Calculated properties

HfZrO$_4$ (Pc), N atom occupying an O lattice site, 2Hf+2Zr-coordinated O site (mean 2.19 Å), net spin polarization 1 μB in the 0 charge state and 0 μB in the -1 charge state, 0 state taken in its metastable configuration; r2SCAN + one-dimensional multiphonon theory with HSE06 coupling (remark: one charge is never the lowest (negative U); the host also self-traps holes; near or past the s-wave limit, so it only shows fast capture; depends on where the coupling is taken; such values missed their lab check badly, and real capture can be far faster); direct MPE hole capture cross section at 300 K (initial charge -1) 6.3e-14 cm²
rutile SnO$_2$, Sc atom occupying a Sn lattice site, overall spin moment 1 μB when the defect charge is 0, 0 μB when it is -1; DD-r2SCAN + one-dimensional multiphonon theory with HSE06 coupling (remark: from an extrapolated curve; near or past the s-wave limit, so it only shows fast capture; such values missed their lab check badly, and real capture can be far faster); direct MPE hole capture cross section at 300 K (initial charge -1) 2.2e-12 cm²
β-Si3N4 (P63/m), B on Si's site next to C on Si's site, net spin 0 μB at charge -1 and 1 μB at charge -2; DD-r2SCAN + one-dimensional multiphonon theory with HSE06 coupling (remark: the pair isn't bound at some charges; from an extrapolated curve; such values missed their lab check badly, and real capture can be far faster); direct multiphonon electron capture cross-section at 300 K, charge state -1 1.9e-18 cm²
monoclinic Ga$_2$O$_3$, Na atom occupying a Ga lattice site, at the Ga site with 6 O neighbors (average distance 2.00 Å), spin moment 1 μB in the -1 charge state and 0 μB in the -2 charge state; HSE06 + one-dimensional multiphonon theory (remark: the carrier changes its orbital on the way; other routes probably dominate; such values missed their lab check badly, and real capture can be far faster); direct multiphonon electron capture cross-section at 300 K, charge state -1 1e-23 cm²; direct multiphonon electron capture cross-section at 450 K, charge state -1 1.5e-22 cm²; electron capture coefficient C$_n$ at 300 K by direct multiphonon capture, initial charge state -1 2.3e-16 cm³/s; thermal activation energy of σ$_n$ near 300 K, electron capture at q = -1 0.17 eV
rutile TiO$_2$ (P4$_2$/mnm), O-site vacancy, overall spin moment 0 μB when the defect charge is +2, 1 μB when it is +1; HISS + one-dimensional multiphonon theory with HSE06 coupling (remark: depends on the cell's size; from an extrapolated curve; other routes probably dominate; such values missed their lab check badly, and real capture can be far faster); direct multiphonon electron capture cross-section at 300 K, charge state +2 1.6e-15 cm²
B4 ZnO, Sb atom occupying a Zn lattice site, overall spin moment 1 μB when the defect charge is +2, 0 μB when it is +1; HISS + one-dimensional multiphonon theory with HSE06 coupling (remark: one charge is never the lowest (negative U); such values missed their lab check badly, and real capture can be far faster); direct MPE hole capture cross section at 300 K (initial charge +1) 4.6e-22 cm²
corundum (Al$_2$O$_3$), interstitial W atom, overall spin moment 2 μB when the defect charge is +2, 1 μB when it is +1; DD-r2SCAN + one-dimensional multiphonon theory with HSE06 coupling (remark: from an extrapolated curve; other routes probably dominate; depends on where the coupling is taken; such values missed their lab check badly, and real capture can be far faster); direct multiphonon electron capture cross-section at 300 K, charge state +2 8e-22 cm²
hexagonal La$_2$O$_3$, Bi atom occupying a La lattice site, overall spin moment 1 μB when the defect charge is +1, 0 μB when it is 0; r2SCAN + one-dimensional multiphonon theory with HSE06 coupling (remark: one charge is never the lowest (negative U); the host also self-traps holes; from an extrapolated curve; such values missed their lab check badly, and real capture can be far faster); direct MPE hole capture cross section at 300 K (initial charge 0) 3.9e-15 cm²